First-principles data

Np-237 Moessbauer spectrometry of Tl2PbNpI8 (P2/m, no. 10) was studied in r2SCAN, where its δ(Np) relative to NpAl2 equals 3 mm/s.
Np-237 Moessbauer spectrometry of LiTl2Np3O12 (R-3m, no. 166) was studied in r2SCAN, where its δ(Np) relative to NpAl2 equals -80 mm/s, its quadrupole coupling eQV_zz at the Np site equals 238.90 mm/s, its Vzz(Np) equals 122 ×10²¹ V/m² and its asymmetry parameter η of the Np EFG tensor equals 0.30.